Computed values

| compound | case | method | remark | result |
|---|---|---|---|---|
| the aqueous cleavage of the Si-O bond of Si(OH)3-OC(O)CH3 (a cluster model of deposited SiO2) by HF2⁻ | 3 further explicit waters, etchant at 1 mol/L, associative path | r²SCAN-D4/SMD//B3LYP-D4 | this method missed its lab check | Gibbs energy of activation at 25 °C taken as the largest increase from the reactants or any preceding minimum 20.6 kJ mol⁻¹; log10 of the Eyring rate constant per bond (s⁻¹) at 25 °C and 1 M etchant 9.2 |
| aqueous scission of the Si-Si bond in SiHF-Si by F⁻ together with NH4⁺ on the edge of a 10-atom silicon cage terminated with H, a cluster model of Si (100) | associative mechanism, 3 additional explicit waters, preformed etchant complex at 1 mol/L | r²SCAN-D4/SMD//B3LYP-D4 | this method missed its lab check; B3LYP-D4 and ωB97M-V disagree, so the saddle may be misplaced | Gibbs energy of activation at 25 °C taken as the largest increase from the reactants or any preceding minimum 59.6 kJ mol⁻¹; per-bond log10 TST rate (rate in s⁻¹) for 1 M preassociated etchant at T = 25 °C 2.4 |
| the aqueous oxidation of the Si-Si bond of SiH2(NH2)-SiH3 (a cluster model of silicon-rich nitride) by peracetic acid | 3 further explicit waters, etchant at 1 mol/L, multistep oxidation | ωB97M-V/SMD//B3LYP-D4 | this method missed its lab check; probably overstates the barrier, as another protonated group would leave first | Gibbs energy of activation at 25 °C taken as the largest increase from the reactants or any preceding minimum 45.0 kJ mol⁻¹; log10 of the Eyring rate constant per bond (s⁻¹) at 25 °C and 1 M etchant 4.9; decimal logarithm of the second-order Eyring rate coefficient per bond in dm³ mol⁻¹ s⁻¹ at 25 °C and infinite dilution 8.3 |
| reaction of the F⁻ anion with the silicon nitride model compound SiF3-NHSiH3 to break the Si–N bond under aqueous conditions | with 4 extra explicit water molecules and 1 M etchant, via an associative route | PBE0-D3(BJ)/SMD//B3LYP-D4 | this method missed its lab check; ωB97M-V's Si-N barriers are far below those from measured etch rates | Gibbs energy of activation at 25 °C taken as the largest increase from the reactants or any preceding minimum 40.5 kJ mol⁻¹; log10 of the Eyring rate constant per bond (s⁻¹) at 25 °C and 1 M etchant 5.7 |
| aqueous-phase scission of the germanium–oxygen bond in Ge(SiH3)3-OH (a molecular model for SiGe) by HCl | alternative to the most favorable pathway found, direct with no intermediate adduct, 3 additional explicit H₂O, 1 M preformed etchant complex | ωB97M-V/SMD//B3LYP-D4 | this method missed its lab check | Gibbs energy of activation at 25 °C taken as the largest increase from the reactants or any preceding minimum 21.3 kJ mol⁻¹ |
| the aqueous cleavage of the Hf-O bond of HfF3-OHf(OH)3 (a cluster model of HfO2) by acid hydrolysis with H3O⁺ | 3 further explicit waters, etchant at 1 mol/L, hydrolysis | LC-ωPBE-D3(BJ)/SMD//B3LYP-D4 | this method missed its lab check; the metal has fewer neighbors than in many solids, so may react far more easily than its film; the metal may hold too few waters; ωB97M-V's barriers on metals are below measured ones; forms with a further bridge, which can be much lower, were left out | Gibbs energy of activation at 25 °C taken as the largest increase from the reactants or any preceding minimum 71.2 kJ mol⁻¹; log10 of the Eyring rate constant per bond (s⁻¹) at 25 °C and 1 M etchant 0.3 |
| aqueous-phase scission of the gallium–oxygen bond in GaCl2(H2O)-OGa(OH)2(H2O) (a molecular model for Ga2O3) by H3PO4 | 3 additional explicit H₂O, etchant at 1 mol L⁻¹, path starting with binding of the new group at the metal center | ωB97M-V/C-PCM//B3LYP-D4 | this method missed its lab check; a structure keeps a stray imaginary mode; the metal has fewer neighbors than in many solids, so may react far more easily than its film; the metal may hold too few waters; ωB97M-V's barriers on metals are below measured ones; forms with a further bridge, which can be much lower, were left out | Gibbs energy of activation at 25 °C taken as the largest increase from the reactants or any preceding minimum 30.8 kJ mol⁻¹; log10 of the Eyring rate constant per bond (s⁻¹) at 25 °C and 1 M etchant 7.4 |
| SiCN etching by aqueous HF2⁻ plus NH4⁺ (cluster Si(CH3)3-NHSiH3, Si-N bond broken) | explicit solvation by 3 extra waters, 1 molar etchant in preassociated form, direct channel, not via an adduct | ωB97M-V/SMD//B3LYP-D4 | this method missed its lab check; ωB97M-V's Si-N barriers are far below those from measured etch rates | Gibbs energy of activation at 25 °C taken as the largest increase from the reactants or any preceding minimum 62.3 kJ mol⁻¹; per-bond log10 TST rate (rate in s⁻¹) for 1 M preassociated etchant at T = 25 °C 1.9 |
| GeH2(OH)-SiH3 + H2SO5 reaction in water (Ge–Si bond oxidation, cluster model of SiGe) | 3 explicit H2O added, c(etchant) = 1 mol/L, etchant parts already associated, alternative path other than the lowest, one-step oxidation | LC-ωPBE-D3(BJ)/SMD//B3LYP-D4 | this method missed its lab check; ωB97M-V's barriers for Ge and SiGe are far above those from measured etch rates | Gibbs energy of activation at 25 °C taken as the largest increase from the reactants or any preceding minimum 100.8 kJ mol⁻¹ |
| aqueous oxidation of the Si-Sb bond of SiH2(OH)-SbH2 (a cluster model of antimony-doped silicon) by HO2⁻ | reactants plus 3 explicit H2O, etchant conc. 1 M, multistep oxidative route | LC-ωPBE-D3(BJ)/SMD//B3LYP-D4 | this method missed its lab check | overall free-energy barrier ΔG‡ (25 °C, largest climb from the reactants or any earlier minimum, even an off-pathway one) 61.3 kJ mol⁻¹; log10 of the Eyring rate constant per bond (s⁻¹) at 25 °C and 1 M etchant 2.0 |
| the aqueous cleavage of the Al-N bond of Al(OH)F(H2O)-NHAl(OH)2(H2O) (a cluster model of AlN) by HF with H3O⁺ | 3 further explicit waters, etchant at 1 mol/L, its parts already together, a path on which the metal first binds the new group | PBE0-D3(BJ)/SMD//B3LYP-D4 | this method missed its lab check; the metal has fewer neighbors than in many solids, so may react far more easily than its film; the metal may hold too few waters; ωB97M-V's barriers on metals are below measured ones; forms with a further bridge, which can be much lower, were left out | Gibbs energy of activation at 25 °C taken as the largest increase from the reactants or any preceding minimum 60.8 kJ mol⁻¹; per-bond log10 TST rate (rate in s⁻¹) for 1 M preassociated etchant at T = 25 °C 2.1 |
| HF-assisted [BF3-F]⁻ + H2O reaction (B–F bond cleavage, aqueous) | 3 additional explicit solvent waters, etchant standard state 1 mol/L, alternative (non-minimum) pathway, dissociative | ωB97M-V/C-PCM//B3LYP-D4 | this method missed its lab check; rough, as a constrained structure stands in for a saddle | Gibbs energy of activation at 25 °C taken as the largest increase from the reactants or any preceding minimum 157.2 kJ mol⁻¹ |
| wet-chemical Si-H bond oxidation by aqueous H2O2 in a Si(SiH3)3-H cluster representing silicon | alternative to the lowest reaction path found, via single-step oxidation, 4 extra explicit waters, c(etchant) = 1 mol/L | PBE0-D3(BJ)/SMD//B3LYP-D4 | this method missed its lab check | Gibbs energy of activation at 25 °C taken as the largest increase from the reactants or any preceding minimum 130.9 kJ mol⁻¹ |
| oxidation of the Si–H bond in the SiGe cluster model SiH2(GeH3)–H by H2SO5 in aqueous solution | 3 extra explicit H2O, preassociated etchant at 1 mol/L, concerted oxidation | PBE0-D3(BJ)/SMD//B3LYP-D4 | this method missed its lab check; B3LYP-D4 and ωB97M-V disagree, so the saddle may be misplaced | Gibbs energy of activation at 25 °C taken as the largest increase from the reactants or any preceding minimum 107.6 kJ mol⁻¹; per-bond log10 TST rate (rate in s⁻¹) for 1 M preassociated etchant at T = 25 °C -6.1 |
| aqueous-phase ClO⁻ oxidation of the Si-H bond, with Si(OSiH3)(SiH3)2-H as a cluster model of the native oxide of silicon | reactants plus 3 explicit H2O, etchant conc. 1 M, multistep oxidative route | r²SCAN-D4/SMD//B3LYP-D4 | this method missed its lab check; only the oxidant's O transfer was searched, and its Cl transfer may be much faster | Gibbs energy of activation at 25 °C taken as the largest increase from the reactants or any preceding minimum 32.7 kJ mol⁻¹; log10 of the Eyring rate constant per bond (s⁻¹) at 25 °C and 1 M etchant 7.1 |
| aqueous-phase Si–N bond scission in the SiCN cluster model Si(CH3)3-NHSiH3 by HF in the presence of HCl | explicit solvation by 3 extra waters, 1 molar etchant in preassociated form, direct channel, not via an adduct | ωB97M-V/SMD//B3LYP-D4 | this method missed its lab check; ωB97M-V's Si-N barriers are far below those from measured etch rates | Gibbs energy of activation at 25 °C taken as the largest increase from the reactants or any preceding minimum 34.3 kJ mol⁻¹; per-bond log10 TST rate (rate in s⁻¹) for 1 M preassociated etchant at T = 25 °C 6.8 |
| the aqueous cleavage of the Si-Ge bond of Si(OH)3-GeH3 (a cluster model of SiGe) by water (helped by H3PO4) | 3 further explicit waters, etchant at 1 mol/L, an alternative to the lowest path found, associative path | r²SCAN-D4/SMD//B3LYP-D4 | this method missed its lab check; ωB97M-V's barriers for Ge and SiGe are far above those from measured etch rates | Gibbs energy of activation at 25 °C taken as the largest increase from the reactants or any preceding minimum 88.3 kJ mol⁻¹ |
| cleavage of the Sn–O bond by H2O2 (O–O bond retained) in water for the Sn(OH)F2-OSn(OH)3 cluster model of SnO2 | 3 additional explicit H₂O, etchant at 1 mol L⁻¹, path starting with binding of the new group at the metal center | ωB97M-V/SMD//B3LYP-D4 | this method missed its lab check; rough, as its top isn't a saddle; the metal has fewer neighbors than in many solids, so may react far more easily than its film; the metal may hold too few waters; ωB97M-V's barriers on metals are below measured ones; forms with a further bridge, which can be much lower, were left out | overall free-energy barrier ΔG‡ (25 °C, largest climb from the reactants or any earlier minimum, even an off-pathway one) 58.7 kJ mol⁻¹; log10 of the Eyring rate constant per bond (s⁻¹) at 25 °C and 1 M etchant 2.5 |
| H3O⁺-mediated Sc–O bond hydrolysis in ScCl2(H2O)–OSc(OH)2(H2O) (Sc2O3 cluster model) in aqueous solution | hydrolysis reaction, 3 additional explicit waters, etchant concentration 1 mol/L | r²SCAN-D4/SMD//B3LYP-D4 | this method missed its lab check; the metal has fewer neighbors than in many solids, so may react far more easily than its film; the metal may hold too few waters; ωB97M-V's barriers on metals are below measured ones; forms with a further bridge, which can be much lower, were left out | Gibbs energy of activation at 25 °C taken as the largest increase from the reactants or any preceding minimum 49.6 kJ mol⁻¹; log10 of the Eyring rate constant per bond (s⁻¹) at 25 °C and 1 M etchant 4.1 |
| HCl-induced splitting of the Si–N bond in a water-solvated silicon nitride cluster (Si(NH2)2F-NHSiH3) | extra explicit H2O: 3, etchant: 1 mol/L, preassociated, mechanism: associative, path: alternative to lowest found | ωB97M-V/SMD//B3LYP-D4 | this method missed its lab check; ωB97M-V's Si-N barriers are far below those from measured etch rates | Gibbs energy of activation at 25 °C taken as the largest increase from the reactants or any preceding minimum 73.8 kJ mol⁻¹ |
| the aqueous cleavage of the Nb-N bond of NbO(OH)2-NHNbO(OH)2 (a cluster model of the oxidised surface of a nitride of Nb) by H2O2 (keeping its O-O bond) | 3 further explicit waters, etchant at 1 mol/L, an alternative to the lowest path found, a path on which the metal first binds the new group | ωB97M-V/SMD//B3LYP-D4 | this method missed its lab check; the metal has fewer neighbors than in many solids, so may react far more easily than its film; the metal may hold too few waters; ωB97M-V's barriers on metals are below measured ones; forms with a further bridge, which can be much lower, were left out | Gibbs energy of activation at 25 °C taken as the largest increase from the reactants or any preceding minimum 43.5 kJ mol⁻¹ |
| the aqueous cleavage of the Ge-Si bond of GeH3-SiH3 (a cluster model of SiGe) by HF with H3O⁺ | 3 further explicit waters, etchant at 1 mol/L, its parts already together, direct path with no adduct | PBE0-D3(BJ)/SMD//B3LYP-D4 | this method missed its lab check; ωB97M-V's barriers for Ge and SiGe are far above those from measured etch rates | Gibbs energy of activation at 25 °C taken as the largest increase from the reactants or any preceding minimum 186.5 kJ mol⁻¹; per-bond log10 TST rate (rate in s⁻¹) for 1 M preassociated etchant at T = 25 °C -19.9 |
| the aqueous cleavage of the B-N bond of B(NH2)2-NHB(NH2)2 (a cluster model of boron nitride) by HF with H3O⁺ | 3 further explicit waters, etchant at 1 mol/L, its parts already together, associative path | r²SCAN-D4/SMD//B3LYP-D4 | this method missed its lab check; probably overstates the barrier, as another protonated group would leave first | Gibbs energy of activation at 25 °C taken as the largest increase from the reactants or any preceding minimum 75.7 kJ mol⁻¹; per-bond log10 TST rate (rate in s⁻¹) for 1 M preassociated etchant at T = 25 °C -0.5 |
| HF-assisted H2O2 oxidation of the Si-Si bond of the Si model cluster SiH2(OH)-SiH3 in aqueous solution | 3 further explicit H2O molecules, [etchant] 1 M, preassociated, alternative path, multistep oxidation pathway | ωB97M-V/SMD//B3LYP-D4 | this method missed its lab check | Gibbs energy of activation at 25 °C taken as the largest increase from the reactants or any preceding minimum 108.5 kJ mol⁻¹ |